DFT results

scandium gallium aluminum oxide (Sc₂GaAlO₆) [#146]; HSE06; theoretical smallest direct gap: 6.208 eV
Br1 Cl2 Cs3 I1 Rb1 [#123]; PET-OMat-S (machine-learned potential); Hill shear modulus: 5.27 GPa; E_Hill: 13.43 GPa; elastic stiffness constant C11: 22.66 GPa; elastic stiffness constant C12: 3.17 GPa; elastic stiffness constant C13: 3.49 GPa; elastic stiffness constant C33: 24.14 GPa
TiPdNi2Si4 [Pm], +5.4% shear strain between [001] and [010]; PBEsol; mean nearest-neighbor separation: 2.374 Å; minimum distance from Ni to its nearest neighbors: 2.326 Å; largest Ni–ligand distance in the first coordination shell: 3.001 Å
strontium magnesium nitride (SrMg₂N₂) [#164], (0001) biaxial strain, ε = -3.6%; PBE; static k value: 20.2